Calculated properties

r2SCAN+rVV10 on rescaled rev-vdW-DF2 geometries run on layer of atomic F on the Ru/Si-terminated CsCl-type RuSi(110) surface, F at a coverage of 9.6 × 10¹⁸ atoms m⁻² (remark: the same calculation in rev-vdW-DF2 missed its lab check on pure metals; metastable, as a structure with another adatom moved lies lower) finished: layer adsorption energy per F atom, referenced to HF(g) minus ½ H₂(g), exothermic negative = -0.76 eV
rev-vdW-DF2 run on layer of atomic fluorine on the (100) surface of molybdenum, F at a coverage of 10.1 × 10¹⁸ atoms m⁻² (remark: this method missed its lab check on pure metals) finished: layer adsorption energy per F atom, referenced to HF(g) minus ½ H₂(g), exothermic negative = -1.64 eV